Computed values

compound; case; theory; remark; result
polar orthorhombic (Pca21) Hf0.25Zr0.75O2 with Ga on 12.5% of the cation sites and compensating vacancies on 3.12% of the O sites; stress-free, one quasi-random Zr21Hf7Ga4O62 cell, single domain, axis 1 the long one and 3 along the polarization as counted from fluorite; HSE06; "not checked against measurements; the polar phase is strongly distorted; uncertain, as one strain is very soft"; "piezoelectric charge constant d33 -2.0 pm/V; piezoelectric charge constant d31 -2.7 pm/V; piezoelectric charge constant d32 -3.4 pm/V; piezoelectric charge constant d15 -3.3 pm/V; piezoelectric charge constant d24 10.6 pm/V"
orthorhombic Pca2_1 Hf0.5Zr0.5O2:Mg (3.12% of cation sites) with compensating vacancies on 1.56% and additional uncompensated vacancies on 1.56% of the O sites; stress-free, one quasi-random Zr16Hf15MgO62 cell, single domain, axis 1 the long one and 3 along the polarization as counted from fluorite; LDA; not checked against measurements; "piezoelectric charge constant d33 -2.9 pm/V; piezoelectric charge constant d31 -0.1 pm/V; piezoelectric charge constant d32 -2.3 pm/V; piezoelectric charge constant d15 -0.2 pm/V; piezoelectric charge constant d24 10.9 pm/V; d33,f piezo coefficient of a clamped thin film (c-axis direction) -3.71 pm/V"
polar orthorhombic (Pca21) ZrO2 with Al on 6.25% of the cation sites and Cl on 3.12% of the anion sites; stress-free, one quasi-random Zr30Al2O62Cl2 cell, single domain, axis 1 the long one and 3 along the polarization as counted from fluorite; HSE06; "not checked against measurements; uncertain, as one strain is very soft"; "piezoelectric charge constant d33 -2.7 pm/V; piezoelectric charge constant d31 -12.3 pm/V; piezoelectric charge constant d32 -2.5 pm/V; piezoelectric charge constant d15 -13.3 pm/V; piezoelectric charge constant d24 4.0 pm/V"
wurtzite-structure GaN containing 8.33 at.% beryllium and 8.33 at.% hafnium relative to total cations; stress-free, one quasi-random Ga40Be4Hf4N48 cell, single domain; r²SCAN; the same calculation in r2SCAN+rVV10 missed its lab check; "piezoelectric charge constant d33 3.6 pm/V; piezoelectric charge constant d31 -1.7 pm/V; piezoelectric charge constant d15 -2.6 pm/V; d33,f piezo coefficient of a clamped thin film (c-axis direction) 2.60 pm/V"
La,V-codoped polar orthorhombic Hf0.5Zr0.5O2 (Pca2₁) with 9.38% La and 9.38% V on the cation sites; stress-free, one quasi-random Hf13Zr13La3V3O64 cell, single domain, axis 1 the long one and 3 along the polarization as counted from fluorite; r2SCAN+rVV10; "not checked against measurements; the polar phase is strongly distorted; uncertain, as one strain is very soft; functionals disagree widely"; piezoelectric charge constant d33 -7.7 pm/V
wurtzite-structure AlN containing 4.17 at.% beryllium and 4.17 at.% titanium relative to total cations; stress-free, one quasi-random Al44Be2Ti2N48 cell, single domain; r2SCAN+rVV10; this method missed its lab check; "piezoelectric charge constant d33 5.7 pm/V; piezoelectric charge constant d31 -2.2 pm/V; piezoelectric charge constant d15 -2.2 pm/V; d33,f piezo coefficient of a clamped thin film (c-axis direction) 4.30 pm/V"
Sr,Nb-codoped polar orthorhombic Hf0.5Zr0.5O2 (Pca2₁) with 6.25% Sr and 12.5% Nb on the cation sites; stress-free, one quasi-random Hf13Zr13Nb4Sr2O64 cell, single domain, axis 1 the long one and 3 along the polarization as counted from fluorite; HSE06; not checked against measurements; "piezoelectric charge constant d33 -0.7 pm/V; piezoelectric charge constant d31 -10.5 pm/V; piezoelectric charge constant d32 -3.4 pm/V; piezoelectric charge constant d15 -5.7 pm/V; piezoelectric charge constant d24 10.9 pm/V; d33,f piezo coefficient of a clamped thin film (c-axis direction) -3.75 pm/V"
wurtzite-structure GaN containing 4.17 at.% beryllium and 4.17 at.% zirconium relative to total cations; stress-free, one quasi-random Ga44Be2Zr2N48 cell, single domain; PBEsol; the same calculation in r2SCAN+rVV10 missed its lab check; "piezoelectric charge constant d33 3.2 pm/V; piezoelectric charge constant d31 -1.6 pm/V; piezoelectric charge constant d15 -3.2 pm/V; d33,f piezo coefficient of a clamped thin film (c-axis direction) 2.33 pm/V"
wurtzite-structure ZnS with 33.3% of its cation sites occupied by Cd; stress-free, one quasi-random Zn32Cd16S48 cell, single domain; r²SCAN; not checked against measurements; "piezoelectric charge constant d33 3.8 pm/V; piezoelectric charge constant d31 -2.2 pm/V; piezoelectric charge constant d15 -6.3 pm/V; d33,f piezo coefficient of a clamped thin film (c-axis direction) 2.22 pm/V"
orthorhombic Pca2_1 HfO2:Sr (3.12% of cation sites) with compensating vacancies on 1.56% and additional uncompensated vacancies on 3.12% of the O sites; stress-free, one quasi-random Hf31SrO61 cell, single domain, axis 1 the long one and 3 along the polarization as counted from fluorite; PBEsol; not checked against measurements; "piezoelectric charge constant d33 -2.8 pm/V; piezoelectric charge constant d31 -1.8 pm/V; piezoelectric charge constant d32 -2.1 pm/V; piezoelectric charge constant d15 -2.4 pm/V; piezoelectric charge constant d24 6.9 pm/V; d33,f piezo coefficient of a clamped thin film (c-axis direction) -4.16 pm/V"
Sc,V-codoped polar orthorhombic HfO2 (Pca2₁) with 9.38% Sc and 9.38% V on the cation sites; stress-free, one quasi-random Hf26Sc3V3O64 cell, single domain, axis 1 the long one and 3 along the polarization as counted from fluorite; HSE06; "not checked against measurements; uncertain, as one strain is very soft; functionals disagree widely"; piezoelectric charge constant d33 -0.9 pm/V
polar orthorhombic (Pca21) ZrO2 with Ho on 12.5% of the cation sites and compensating vacancies on 3.12% of the O sites; stress-free, one quasi-random Zr28Ho4O62 cell, single domain, axis 1 the long one and 3 along the polarization as counted from fluorite; r²SCAN; "not checked against measurements; a more distorted form of the stress-free polar phase is lower"; "piezoelectric charge constant d33 -1.3 pm/V; piezoelectric charge constant d31 -0.4 pm/V; piezoelectric charge constant d32 -2.8 pm/V; piezoelectric charge constant d15 -0.4 pm/V; piezoelectric charge constant d24 11.0 pm/V; d33,f piezo coefficient of a clamped thin film (c-axis direction) -2.35 pm/V"
Ca,Ta-codoped polar orthorhombic Hf0.5Zr0.5O2 (Pca2₁) with 6.25% Ca and 12.5% Ta on the cation sites; stress-free, one quasi-random Hf13Zr13Ta4Ca2O64 cell, single domain, axis 1 the long one and 3 along the polarization as counted from fluorite; r²SCAN; not checked against measurements; "piezoelectric charge constant d33 -2.3 pm/V; piezoelectric charge constant d31 -5.2 pm/V; piezoelectric charge constant d32 -2.1 pm/V; piezoelectric charge constant d15 -3.2 pm/V; piezoelectric charge constant d24 9.2 pm/V; d33,f piezo coefficient of a clamped thin film (c-axis direction) -4.33 pm/V"
polar orthorhombic (Pca21) ZrO2 with Al on 3.12% of the cation sites and Cl on 1.56% of the anion sites; stress-free, one quasi-random Zr31AlO63Cl cell, single domain, axis 1 the long one and 3 along the polarization as counted from fluorite; LDA; not checked against measurements; "piezoelectric charge constant d33 -3.7 pm/V; piezoelectric charge constant d31 -1.6 pm/V; piezoelectric charge constant d32 -3.1 pm/V; piezoelectric charge constant d15 -2.8 pm/V; piezoelectric charge constant d24 8.8 pm/V; d33,f piezo coefficient of a clamped thin film (c-axis direction) -5.27 pm/V"
wurtzite GaN with Li on 8.33% of the cation sites and Ti on 16.7% of the cation sites; stress-free, one quasi-random Ga36Ti8Li4N48 cell, single domain; r²SCAN; the same calculation in r2SCAN+rVV10 missed its lab check; "piezoelectric charge constant d33 4.5 pm/V; piezoelectric charge constant d31 -1.8 pm/V; piezoelectric charge constant d15 -2.2 pm/V; d33,f piezo coefficient of a clamped thin film (c-axis direction) 3.28 pm/V"
Hf0.75Zr0.25O2 (Pca2₁) doped with Ge at 6.25% of the cation sublattice; stress-free, one quasi-random Hf23Zr7Ge2O64 cell, single domain, axis 1 the long one and 3 along the polarization as counted from fluorite; r²SCAN; "not checked against measurements; uncertain, as one strain is very soft"; "piezoelectric charge constant d33 -2.3 pm/V; piezoelectric charge constant d31 -9.5 pm/V; piezoelectric charge constant d32 -1.0 pm/V; piezoelectric charge constant d15 -10.9 pm/V; piezoelectric charge constant d24 8.7 pm/V"